1. Mo2WTe6, sheet: DFT (PBEsol) ΔHf -0.2 eV per atom